First-principles data

r²SCAN predicts that tetragonal CaZrMn4Si4 (space group P4/mmm) has a Drude plasma energy ħΩ_p of 2.86 eV, a root-mean-square Fermi velocity of 3.68 ×10⁵ m/s, a figure of merit ρ_0λ of 22.8 ×10⁻¹⁶ Ω m², a smallest principal plasma frequency of 2.78 eV, a Drude plasma energy (maximum over directions) of 3.01 eV and a ρλ along the most favorable axis of 22.7 ×10⁻¹⁶ Ω m². r²SCAN gives Mg2Zr (space group C2/m) a Drude plasma energy ħΩ_p of 3.29 eV, a root-mean-square Fermi velocity of 3.82 ×10⁵ m/s, a figure of merit ρ_0λ of 18.7 ×10⁻¹⁶ Ω m², a smallest principal plasma frequency of 3.23 eV, a Drude plasma energy (maximum over directions) of 3.37 eV and a ρλ along the most favorable axis of 17.7 ×10⁻¹⁶ Ω m². r²SCAN predicts that tetragonal TaVCrRu (space group P4mm) has a Drude plasma energy ħΩ_p of 3.81 eV, a root-mean-square Fermi velocity of 4.92 ×10⁵ m/s, a figure of merit ρ_0λ of 18.6 ×10⁻¹⁶ Ω m², a smallest principal plasma frequency of 3.53 eV, a Drude plasma energy (maximum over directions) of 3.94 eV and a ρλ along the most favorable axis of 18.2 ×10⁻¹⁶ Ω m². r2SCAN+rVV10 gives Cu2SbTe2 (space group P63/mmc) a Drude plasma energy ħΩ_p of 3.89 eV, a root-mean-square Fermi velocity of 5.46 ×10⁵ m/s, a figure of merit ρ_0λ of 18.9 ×10⁻¹⁶ Ω m², a smallest principal plasma frequency of 3.83 eV, a Drude plasma energy (maximum over directions) of 4.02 eV and a ρλ along the most favorable axis of 18.2 ×10⁻¹⁶ Ω m².